Calculated properties

compound	functional	remark	result
gas-phase reaction MgCp2(C2H4) → MgCp2 + C2H4	ωB97M(2)//PBE0-D3(BJ)	not checked against measurements; a ligand is only loosely held	bond-breaking enthalpy at 298 K 4.1 kJ/mol
gas-phase reaction PtI2 → PtI + I	ωB97M(2)//PBE0-D3(BJ)	not checked against measurements; spin-orbit coupling is treated only roughly; the program warned about an electronic state	bond-breaking enthalpy at 298 K 237.0 kJ/mol
the gas-phase reaction TaF4(OtBu) → TaF3(OtBu) + F	ωB97M-V//PBE0-D3(BJ)	-	bond-breaking enthalpy at 298 K 583.6 kJ/mol; ΔG (298 K, 1 bar) 537 kJ/mol; ΔG (500 K, 1 bar) 505 kJ/mol; ΔG (700 K, 1 bar) 473 kJ/mol
gas-phase reaction Sn(OH)3 → Sn(OH)2 + OH	PBE0-D3(BJ)	not checked against measurements	bond-breaking enthalpy at 298 K 176.3 kJ/mol; ΔS(298 K, 1 bar) for the reaction 120 J/(mol K)